Computed values

crystal	space group	functional	remark	result
HfZr2Pd4P4	Pm	r2SCAN	-	real part of the dielectric constant at a wavelength of 633 nm 11; imaginary part of the relative permittivity at 633 nm 22
SnInCsBr4	#107	r2SCAN+rVV10	-	E(VB) − E(VB−1) 1.98 eV
Ga2Ag5Ba	#71	r2SCAN	-	real part of the dielectric constant at a wavelength of 633 nm -14; imaginary part of the relative permittivity at 633 nm 14
C12H6Br2Cu2FeN8	C2/c	r2SCAN+rVV10 shifted to the HSE06 gap	-	refractive index at 589 nm for light polarized almost perpendicular to the bc plane 1.98; refractive index at 589 nm at 4° to the c axis 2.17; real part of the refractive index for E ∥ b at 589 nm 2.40
TaF5	#14	r2SCAN+rVV10	-	binding energy per atom relative to free atoms (SOC included) 5.46 eV per atom
ScNiIrGa	I-4m2	r2SCAN	-	first-neighbor distance r(Ni–Ga) 2.67 Å; first-neighbor distance r(Sc–Ir) 2.67 Å; first-neighbor distance r(Sc–Ni) 2.67 Å
Bi5SnLa2	#65	r2SCAN+rVV10	-	unscreened intraband plasma energy 5.83 eV; minimum unscreened ħω_p over polarizations 5.72 eV; lowest plasmon excitation energy 13.42 eV; Q_LSP (−ε′/ε″) at 633 nm 0.58; opaque-surface solar absorptance α_sol 28 %; visible light transmission (VLT) through a 10 nm film 20 %
Al5Rh6Sc	#65	r2SCAN	-	400–700 nm absorption cross section per volume of a sphere in water in the small-particle limit 16 μm²/μm³; 700–1350 nm absorption cross section per volume of a sphere in water in the small-particle limit 6.0 μm²/μm³
TmCeTl2Se4	#10	r2SCAN+rVV10	-	DOS effective mass m_d* of the conduction band 6.9 mₑ; effective conduction band density of states (300 K) 4.5e+20 cm⁻³; ΔE to next CB (same spin) 0.00 eV; opposite-spin CB edge relative to the overall CB minimum 0.15 eV; valence-band density-of-states effective mass 14 mₑ; VB effective density of states at 300 K 1.3e+21 cm⁻³
Rh4SrAs2	#136	r2SCAN	metallic, and in good metals electrons carry most of the heat	Wiedemann–Franz estimate of κ_e at T = 300 K 29 W/mK; B/G ratio 2.52; v_l 5.19 km/s; speed of sound (transverse waves) 2.64 km/s; mean sound velocity v_m 2.96 km/s; characteristic Debye temperature Θ 345 K; minimum phonon thermal conductivity 0.89 W/mK
ScY2	#160	r2SCAN	-	real part of the dielectric constant at a wavelength of 633 nm -2.4; imaginary part of the relative permittivity at 633 nm 19
IrCuF6	#2	r2SCAN	-	C24 -5.8 GPa; C25 0.7 GPa; C26 -1.2 GPa; C34 12.3 GPa; C35 -9.4 GPa; C36 -7.8 GPa